Calculated properties

| crystal | symmetry | case | functional | remark | result |
|---|---|---|---|---|---|
| TaP | I41md | -2% uniaxial strain along [001] | DFT (PBEsol) | - | mean atomic volume 15.3 Å³ per atom |
| Hf3Mn2Ag | P4/mmm | at 10 GPa | r²SCAN+rVV10 | - | DOS within ~0.2 eV of EF 0.583 states/eV per atom |
| tetragonal AgGaGeSe4 | #82 | - | DFT (PBEsol) | - | formation energy from the elements -0.35 eV per atom |
| CuGa2PS2 | I-4m2 | +3% uniaxial strain along [001] | AM05 | - | directionally averaged hole effective mass (harmonic mean) 0.297 m0; strain energy Es 4.026 meV atom⁻¹; uniaxial tensile stress (negative in compression) 2.301 GPa |
| hexagonal Mg4Pt2GaSn | #187 | -0.5% uniaxial strain parallel to [1-100] | r2SCAN meta-GGA | - | average lateral strain 0.163 % |
| monoclinic ordered WGe0.5Sn1.5 | #8 | sheared by +6.75% between the [010] and [001] axes | r2SCAN meta-GGA | - | DOS within ~0.2 eV of EF 0.212 states/eV per atom; strain energy Es 35.56 meV atom⁻¹; τ 9.145 GPa |
| hexagonal TiWInC | #186 | - | HSE03 | - | DOS within ~0.2 eV of EF 0.332 states/eV per atom |
| purple plague (AuAl2) | #225 | +1% isotropic strain within the (111) plane | r2SCAN meta-GGA | - | DOS within ~0.2 eV of EF 0.296 states/eV per atom; average band velocity magnitude at EF 11.06 10⁵ m/s; strain energy Es 1.923 meV atom⁻¹; mean in-plane stress (negative in compression) 1.869 GPa |
| HfTi4S10 | P-3m1 | -3% biaxial strain in the (0001) plane | r²SCAN+D3(BJ) | - | DOS within ~0.4 eV of EF 0.149 states/eV per atom; strain energy Es 22.70 meV atom⁻¹; mean in-plane stress (negative in compression) -6.026 GPa |
| MgHg3S3Te | P3m1 | - | DFT (PBEsol) | - | theoretical electronic band gap 0.00 eV |
| monoclinic ZnSc2SnN4 | #6 | - | r2SCAN meta-GGA | - | average of the 4 shortest interatomic distances from the Sc site 2.097 Å |
| tetragonal Ti8InC4 | #87 | - | PET-OMAD-S (machine-learned potential) | - | lowest zone-centre optic mode frequency (negative when imaginary) 82.74 cm-1 |
| monoclinic C6H8Cl2N2Pd | #13 | -1% isotropic strain within the (010) plane | r²SCAN+rVV10 | - | maximum distance from N to its first-shell neighbors 1.029 Å |
| tetragonal Sr2PdLi | #123 | - | vdW-DF2 | - | elastic Debye temperature θD 190.2 K |
| WO3 | P4/nmm | +2.25% shear strain between [100] and [001] | DFT (PBEsol) | - | strain energy Es 1.343 meV atom⁻¹; τ 1.366 GPa |
| orthorhombic V2Sn | #63 | - | PET-MAD-S 1.6 (machine-learned potential) | doubtful: the cells may differ in a second way, such as a distortion that only some of them made, so their differences needn't come from the stated change | formation energy from the elements -0.02 eV per atom |